First-principles data

| Formula | Space group | Case | Theory | Remark | Result |
|---|---|---|---|---|---|
| GaBAs₂ | P3m1, No. 156 | neutral As-site vacancy (next to 1 B and 3 Ga), 36 atoms per supercell | hybrid DFT (HSE06) | doubtful: the moment doesn't fit the electron count, so bands are partly filled on this k-mesh | calculated gap between filled and empty levels 0.000 eV; net spin moment of the cell 0.749 μB; largest spin moment on one atom 0.246 μB |
| Pb₃Sn₂S₃Te₂ | Cm, No. 8 | neutral Sn-site vacancy (next to 4 S and 2 Te), 30 atoms per supercell | hybrid DFT (HSE06) | - | calculated gap between filled and empty levels 0.506 eV |